Q: What does DFT (r2SCAN) give for K2SnF6 (P-3m1)?
A: The clamped-ion dielectric permittivity ε(∞) is 2.06, the lowest zone-center optical phonon frequency is -23 1/cm and the ω_max(Γ) with LO–TO splitting is 600 1/cm.

Q: What does DFT (r2SCAN) give for LuLiO2 (R-3m)?
A: The clamped-ion dielectric permittivity ε(∞) is 3.69, the lowest optical phonon frequency is 92 1/cm, the ω_max(Γ) with LO–TO splitting is 590 1/cm and the vibrational frequency of lithium moving in phase with its own copies is 280 1/cm.